First-principles data

We ran r2SCAN on a neutral Pd vacancy (8-fold site) in Sc2ZrPd3 (P4/mmm) (24-atom cell, from the pure elements) and found that its formation energy is 2.42 eV.

We ran r2SCAN on the V_{Zr}^0 defect (next to 6 Al, 7 Au and 1 Ni) in Al2Au3NiZr2 (P3m1) (32-atom supercell, elemental reference states) and found that its formation energy is 2.80 eV.

When the V_{Al}^0 defect in AlGa3Se2S2 (P3m1) (32-atom supercell, elemental reference states) is calculated with HSE06+D3(BJ) (remark: doubtful: it includes the strain energy of another functional's geometry), the formation energy is 3.71 eV.

We ran r2SCAN on the V_{Hf}^0 defect (site 4 of 4) in Hf8CN7 (P2/m) (32-atom supercell, elemental reference states) and found that its formation energy is 4.45 eV.

We ran r²SCAN+rVV10 on the V_{Ti}^0 defect in Ti2ZrN (Cmmm) (36-atom supercell, elemental reference states) and found that its formation energy is 4.08 eV.

We ran vdW-DF-cx on the Au_{In}^0 defect in Al3InAu2 (P-4m2) (24-atom supercell, elemental reference states) (remark: doubtful: it includes the strain energy of another functional's geometry) and found that its formation energy is 0.25 eV.

When the O_{i}^0 defect in Al2CuAu4Mg (R-3m) (32-atom supercell, elemental reference states) is calculated with HSE06 (remark: doubtful: it includes the strain energy of another functional's geometry), the formation energy is -1.74 eV.

We ran HSE06 on the V_{Zr}^0 defect (next to 4 Co and 3 Si) in CoZr2Si (Pmc2_1) (32-atom supercell, elemental reference states) (remark: doubtful: it includes the strain energy of another functional's geometry) and found that its formation energy is 4.31 eV.

When the As_{P}^0 defect in Ga2In2PAs3 (Fmm2) (32-atom supercell, elemental reference states) is calculated with PET-OMAD-S (machine-learned potential), the formation energy is 0.10 eV.

We ran PET-OMat-S (machine-learned potential) on a neutral Al vacancy in Hf3RhCo2Al3 (P31m) (27-atom cell, from the pure elements) and found that its formation energy is 2.36 eV.

When the V_{Pt}^0 defect in AlPt2Mg (I4/mmm) (32-atom supercell, elemental reference states) is calculated with LAK (remark: doubtful: it includes the strain energy of another functional's geometry), the formation energy is 2.01 eV.

When a neutral Al vacancy in Al3PO7 (R3m) (33-atom cell, from the pure elements) is calculated with MS-B86bl, the formation energy is 11.92 eV.